r²SCAN gives neutral antisite Y on the Mg sublattice in Sn$_{2}$YMg (I$\bar{4}$2m, tetragonal) (calculated in a cell of 32 atoms) a density of states within about 0.4 eV of the Fermi level of 0.276 states/eV per atom.
r²SCAN gives Ni substituting for Pt (site 1 of 2) in CrPt3 (I4/mmm) (1 in 24) (remark: doubtful) a density of states within about 0.4 eV of the Fermi level of 0.973 states/eV per atom, a spin polarisation near the Fermi level of -4.24 %, a net spin moment of the cell of 0.450 μB and a largest spin moment on one atom of 3.237 μB.